First-principles data

According to r2SCAN, Na2OsF7 in P21/c has a net magnetization of 0.00 Bohr magnetons per atom.